| Crystal | Space group | Case | Functional | Remark | Result |
|---|---|---|---|---|---|
| Ti4Mo3 | C2/m | - | DFT-PBEsol | - | density of states within about 0.2 eV of the Fermi energy 1.306 states/eV per atom; Voigt–Reuss–Hill shear modulus 48.08 GPa; isotropic Young's modulus in the Voigt–Reuss–Hill (VRH) scheme 131.9 GPa; isotropic Poisson ratio (VRH) 0.371; longitudinal sound speed in the polycrystalline material 5.683 km s⁻¹; polycrystalline transverse sound velocity 2.571 km s⁻¹ |
| Pd2Te3 (palladium telluride) | P-3m1, no. 164 | (10-10) surface, 7.1 Å thick film | DFT-PBEsol | - | density of states within about 0.2 eV of the Fermi energy 0.349 states/eV per atom |
| Mo8Ru intermetallic | I4/mmm, no. 139 | (110) surface, 19.8 Å thick film | r2SCAN+SOC | - | density of states within about 0.2 eV of the Fermi energy 0.933 states/eV per atom |
| ZrTiSi | I4/mmm | (001) surface, 7.3 Å film | DFT (r2SCAN) | - | density of states within about 0.2 eV of the Fermi energy 1.114 states/eV per atom |
| Hf2PtGa2 | C2/m | - | DFT-PBEsol | - | density of states within about 0.2 eV of the Fermi energy 0.661 states/eV per atom; Voigt–Reuss–Hill shear modulus 59.49 GPa; isotropic Young's modulus in the Voigt–Reuss–Hill (VRH) scheme 157.6 GPa; isotropic Poisson ratio (VRH) 0.325; longitudinal sound speed in the polycrystalline material 4.185 km s⁻¹; polycrystalline transverse sound velocity 2.132 km s⁻¹ |
| PtFeO2 (platinum iron oxide) | R-3m, no. 166 | - | hybrid DFT (HSE06) | - | density of states within about 0.2 eV of the Fermi energy 0.098 states/eV per atom; degree of spin polarisation around E_F -34.67 %; highest spin moment of any atom 4.126 Bohr magnetons |
| PdAl | P213 | (110) surface, 10.3 Å film | DFT-PBEsol | doubtful | density of states within about 0.2 eV of the Fermi energy 0.431 states/eV per atom |
| Ru4RhAl5 intermetallic | - | (110)-cut slab, ~9 Å slab cut parallel to the {310} planes of the cubic parent structure | optB88-vdW | - | density of states within about 0.2 eV of the Fermi energy 0.843 states/eV per atom |